r²SCAN run on TiNbGe4(110) slab [F222, no. 22], 4.3 Å thin film finished: density of states within about 0.2 eV of the Fermi energy = 0.514 states/eV per atom